Simulation summary

According to rev-vdW-DF2, the reaction Rh(acac)(CO)2* → Rh(acac)(CO)* + CO* on Rh(111) precovered with 6.4 CH3 per nm² (1.57 nm² cell, acac: acetylacetonate) has a Rh-C distance in the transition state (breaking bond) of 2.21 Å, a magnitude of the transition state's imaginary frequency (rigid slab) of 30 cm-1, a net Bader charge on the adsorbate in the transition state of -0.54 e and a zero-point correction to the forward barrier of -0.03 eV.
At the rev-vdW-DF2 level, CH3C(CH2)CH3 ligand detachment from Rh(CH3C(CH2)CH3)(CO)2* to give Rh(CO)2* and CH3C(CH2)CH3* on the Al/Rh termination of RhAl(110) shows a Rh-C distance in the transition state (breaking bond) of 3.52 Å, a magnitude of the transition state's imaginary frequency (rigid slab) of 44 cm-1, a net Bader charge on the adsorbate in the transition state of -1.18 e and a zero-point correction to the forward barrier of -0.04 eV.
According to rev-vdW-DF2, the reaction Rh(C2H4)2(Cp)* + H* → Rh(C2H4)2* + CpH* on Si-terminated MnP-type RhSi(011) (axes b < a < c) (remark: DFT didn't follow the whole path) has a Rh-C distance in the transition state (breaking bond) of 2.31 Å, a C-H distance in the transition state (forming bond) of 1.76 Å, a magnitude of the transition state's imaginary frequency (rigid slab) of 867 cm-1, a net Bader charge on the adsorbate in the transition state of -0.56 e and a zero-point correction to the forward barrier of -0.19 eV.